{"compound": "zinc blende cadmium telluride", "space_group": "No. 216", "system": "+1.5% shear strain between [110] and [001]", "method": "SevenNet-0 (machine-learned potential)", "E(ε) − E(0) [meV per atom]": 0.352, "shear stress τ [GPa]": 0.206}
{"compound": "NiPt₃Pd₂Au₂", "space_group": "No. 42", "system": "+2.25% biaxial strain in the (010) plane", "method": "MACE-MPA-0 (machine-learned potential)", "E(ε) − E(0) [meV per atom]": 13.81, "mean in-plane stress σ∥ (positive = tensile) [GPa]": 5.795}
{"compound": "ordered In₀.₇₅Ga₀.₂₅P₀.₇₅Sb₀.₂₅", "space_group": "No. 25", "system": "+2.25% shear strain between [001] and [100]", "method": "PET-OMat-S (machine-learned potential)", "E(ε) − E(0) [meV per atom]": 1.561, "shear stress τ [GPa]": 0.829}
{"compound": "Hf5NbC3N3", "space_group": "P3m1", "system": "-0.5% biaxial strain in the (0001) plane", "method": "CHGNet 0.3.0 (machine-learned potential)", "E(ε) − E(0) [meV per atom]": 0.618, "mean in-plane stress σ∥ (positive = tensile) [GPa]": -1.652}
{"compound": "ordered Sc₀.₈Al₀.₂N", "space_group": "No. 166", "system": "+3% biaxial strain in the (0001) plane", "method": "LDA", "E(ε) − E(0) [meV per atom]": 29.16, "mean in-plane stress σ∥ (positive = tensile) [GPa]": 14.61}
{"compound": "ordered NiSi₀.₂₅Ge₀.₇₅", "space_group": "No. 6", "system": "+1% biaxial strain in the (100) plane", "method": "PBEsol", "remark": "doubtful", "E(ε) − E(0) [meV per atom]": 1.868}
{"compound": "K₃GaSe₃", "space_group": "No. 14", "system": "-4.5% biaxial strain in the (010) plane, other dimensions held", "method": "PBE", "E(ε) − E(0) [meV per atom]": 23.98, "mean in-plane stress σ∥ (positive = tensile) [GPa]": -2.747}
{"compound": "ordered Ba₀.₅Sr₀.₅HfO₃", "space_group": "No. 123", "system": "-1.5% biaxial strain in the (001) plane", "method": "PET-OMAD-S (machine-learned potential)", "E(ε) − E(0) [meV per atom]": 7.918, "mean in-plane stress σ∥ (positive = tensile) [GPa]": -6.231}
{"compound": "SnPtS₄", "system": "2D sheet, +0.5% biaxial strain in its plane", "method": "PET-OMat-S (machine-learned potential)", "E(ε) − E(0) [meV per atom]": 0.572, "average in-plane stress (tensile positive) [N/m]": 0.477}
{"compound": "α-quartz SiO2", "space_group": "P3221", "system": "+0.8% biaxial strain in the (0001) plane", "method": "LDA", "E(ε) − E(0) [meV per atom]": 0.260, "mean in-plane stress σ∥ (positive = tensile) [GPa]": 0.679}
{"compound": "51R-silicon carbide", "system": "+1.5% biaxial strain in the (0001) plane", "method": "Tersoff (force field)", "E(ε) − E(0) [meV per atom]": 8.343, "mean in-plane stress σ∥ (positive = tensile) [GPa]": 8.576}
{"compound": "ordered Hg₀.₅Zn₀.₅S", "space_group": "No. 156", "system": "+0.8% uniaxial strain along [0001]", "method": "PW91", "E(ε) − E(0) [meV per atom]": 0.363, "uniaxial normal stress (compression negative) [GPa]": 0.612}
{"compound": "Ca5As3H", "space_group": "P63/mcm", "system": "-2% biaxial strain in the (0001) plane", "method": "MACE-MPA-0+D3(BJ) (machine-learned potential)", "E(ε) − E(0) [meV per atom]": 8.430, "mean in-plane stress σ∥ (positive = tensile) [GPa]": -3.099}
{"compound": "scheelite-type sodium perrhenate", "system": "+3.6% biaxial strain in the (001) plane, other dimensions held", "method": "PBEsol", "E(ε) − E(0) [meV per atom]": 4.683, "mean in-plane stress σ∥ (positive = tensile) [GPa]": 1.660}
{"compound": "FeCo₂NiB₄", "space_group": "No. 6", "system": "+2% uniaxial strain along [010], other dimensions held", "method": "PBEsol", "E(ε) − E(0) [meV per atom]": 4.097, "uniaxial normal stress (compression negative) [GPa]": 9.552}
{"compound": "Ag₃Cu₃Sn₂", "space_group": "No. 25", "system": "+0.75% biaxial strain in the (001) plane", "method": "PET-OMAD-S (machine-learned potential)", "E(ε) − E(0) [meV per atom]": 0.590, "mean in-plane stress σ∥ (positive = tensile) [GPa]": 0.539}
{"compound": "LaAgSTe", "space_group": "P21/c", "system": "+0.8% biaxial strain in the (010) plane", "method": "MACE-MPA-0 (machine-learned potential)", "E(ε) − E(0) [meV per atom]": 0.846, "mean in-plane stress σ∥ (positive = tensile) [GPa]": 0.644}
{"compound": "ordered HgS₀.₅Te₀.₅", "space_group": "No. 156", "system": "+2% biaxial strain in the (0001) plane", "method": "PBEsol", "E(ε) − E(0) [meV per atom]": 5.151, "mean in-plane stress σ∥ (positive = tensile) [GPa]": 1.486}
{"compound": "zirconium ditelluride (ZrTe₂)", "system": "2D sheet, -0.75% biaxial strain in its plane", "method": "PET-OMAD-S (machine-learned potential)", "E(ε) − E(0) [meV per atom]": 0.741, "average in-plane stress (tensile positive) [N/m]": -0.386}
{"compound": "CaCu5-type LaCo₅", "system": "-0.8% biaxial strain in the (11-20) plane", "method": "PET-OMat-S (machine-learned potential)", "E(ε) − E(0) [meV per atom]": 0.767, "mean in-plane stress σ∥ (positive = tensile) [GPa]": -1.144}
{"compound": "AgInAsCl", "space_group": "No. 156", "system": "+1% biaxial strain in the (0001) plane", "method": "r2SCAN", "E(ε) − E(0) [meV per atom]": 1.407, "mean in-plane stress σ∥ (positive = tensile) [GPa]": 0.796}
{"compound": "ordered In₀.₇₅Ga₀.₂₅Se₀.₇₅S₀.₂₅", "space_group": "No. 156", "system": "-1.2% biaxial strain in the (0001) plane", "method": "r2SCAN+rVV10", "E(ε) − E(0) [meV per atom]": 2.425, "mean in-plane stress σ∥ (positive = tensile) [GPa]": -1.207}
{"compound": "ordered Mg₀.₅Cd₀.₅Cl₂", "system": "2D sheet, +2% uniaxial strain in its plane, at right angles to a shortest lattice vector, other dimensions held", "method": "PET-MAD-S 1.6+D3(BJ) (machine-learned potential)", "E(ε) − E(0) [meV per atom]": 1.747, "uniaxial stress (tension positive) [N/m]": 0.682}
{"compound": "ordered In₀.₇₅Ga₀.₂₅N", "space_group": "No. 156", "system": "+0.5% biaxial strain in the (0001) plane", "method": "PET-OMat-S (machine-learned potential)", "E(ε) − E(0) [meV per atom]": 0.576, "mean in-plane stress σ∥ (positive = tensile) [GPa]": 1.222}